First-principles data

Q: What does HSE06 (relaxed in HSE06) give for N occupying the oxygen site in amorphous 2:1:3 In-Ga-Zn oxide (O site originally coordinated by two Zn at 1.98 and 2.02 Å and two In at 2.07 and 2.23 Å) (remark: a learned potential made the glass; not checked against measurements, and a related check on crystals missed; one site in one model)?
A: The effective correlation energy U is 0.04 eV.

Task: estimate the ωB97M-V/SMD//B3LYP-D4 with no outer waters result for aqueous [Ni(NH3)4(H2O)2]²⁺ (octahedral, triplet).
Answer: HOMO energy -9.534 eV, energy of the lowest unoccupied molecular orbital (which may be diffuse) 0.589 eV, continuum solvation energy -828.6 kJ/mol and dipole moment in the center-of-mass frame 3.49 D

Q: What does harmonic transition-state theory on RPBE//rev-vdW-DF2 give for the reaction Rh(cod)(Cp)* → Rh(cyclo[CH2CH2CHCHCH2CHCHCH])(Cp)* + H* on Rh(111) (cod: 1,5-cyclooctadiene)?
A: The reactive sticking coefficient at 300 °C (log10) is -13.2.

Task: estimate the ωB97M-V//ωB97X-D3(BJ) result for the gas-phase dissociation Se(OH)(OMe) → Se(OMe) + OH (remark: not checked against measurements).
Answer: bond strength (BDE, 0 K) 2.84 eV

Q: What does optB88-vdW//r2SCAN+rVV10 give for the reaction OH* + BuSH → SBu* + H2O (BuSH = butanethiol) on low-cristobalite SiO2(101) carrying 4.9 single (non-geminal) silanols per nm² (simulation cell cross-section 1.63 nm²) (remark: not checked against measurements)?
A: The net reaction energy with reactants and products at infinite separation is 0.15 eV.

Task: estimate the rev-vdW-DF2 result for the band of the Si-H stretch of SiH bonded to three Si (one mode per cell) at the reacting site after the step SiH4(g) → SiH3* + H* (at two neighbouring top atoms (bare Si and bare Si)) on otherwise hydrogen-terminated Si(111) surface (supercell cross-section 1.2 nm²) (remark: the product may have lower forms).
Answer: average length of the stretching bonds 1.509 Å

Task: estimate the RPBE ΔSCF on r2SCAN+rVV10 geometries result for a surface Ir atom (bonded to 9 Ir, and to N of the adsorbate; 0.3 Å above the adsorbate-free surface's top heavy atom) beside reacted NF3 (split into FN (on Ir) and 2 × F (on Ir)) on clean Ir(111) (surface coverage 0.98 nm⁻²) (remark: its lab check passed, but had no case like this; other products may be lower).
Answer: Ir 4f7/2 core-level binding energy (CLBE, Fermi-level reference, aligned to one measured peak) 61.20 eV and Ir 4f7/2 chemical shift referenced to the substrate's own Ir 4f7/2 line 0.39 eV

Q: What does r2SCAN+rVV10 give for the reaction Ru(EtCp)* + H2 → RuH(EtCp)* + H* (with that H on an atom that held the fragment) on amorphous WO3 with 4.1 OH per nm² (a model of tungsten's native oxide), carrying the product of O-H* + Ru(EtCp)2 → O-Ru(EtCp)* + EtCpH (simulation cell cross-section 1.46 nm²) (remark: may be too low, as electrons probably enter the slab's coarsely sampled conduction band; one patch of a glass that a learned potential made)?
A: The Bader charge on the reacting O atom in the transition state is -1.11 e and the Bader charge on the reacting Ru atom in the transition state is 0.82 e.